According to PW91, tetragonal ordered Sc₀.₇₅In₀.₂₅N (P4/mmm) has a lowest optical-branch frequency at the BZ center (negative for an imaginary mode) of 122.4 cm⁻¹. At the PET-OMat-S+D3(BJ) (machine-learned potential) level, zinc-blende InAs (F-43m) (+0.75% uniaxial strain along [111]) shows a lowest optical-branch frequency at the BZ center (negative for an imaginary mode) of 206.9 cm⁻¹. According to MACE-MPA-0 (machine-learned potential), cubic Ba2 C6 Cd1 Pt1 (Fm-3m) has a lowest optical-branch frequency at the BZ center (negative for an imaginary mode) of -215.0 cm⁻¹. At the GFN1-xTB (tight binding) level, wurtzite AlAs (P63mc) (on the lattice of GaAs) shows a lowest optical-branch frequency at the BZ center (negative for an imaginary mode) of 55.58 cm⁻¹.